Task: estimate the r2SCAN meta-GGA result for Al3FeMn2 (P4/mmm) (sheared by +4.5% between the [001] and [110] axes).
Answer: magnetic moment per atom 1.1 Bohr magnetons per atom

Q: What does DFT (PBEsol) give for Al2GaIr6Zn3 (Immm) (sheared by +2.4% between the [001] and [010] axes)?
A: The density of electronic states g(E) within roughly 0.4 eV on either side of the Fermi level is 0.314 states/eV per atom, the strain-induced change in total energy is 3.238 meV per atom and the τ is 3.217 GPa.

Task: estimate the DFT (PBEsol) result for BaO8P2Si (C2/m) (P = 6 GPa).
Answer: lowest optical phonon frequency at Γ (imaginary shown as negative) 93.20 cm-1, average high-frequency dielectric constant 3.006 and long-wavelength index of refraction (isotropic average) 1.734

Task: estimate the HSE06 hybrid DFT result for Ga3In2N4Sb (R3m).
Answer: V/N 16 Å^3/atom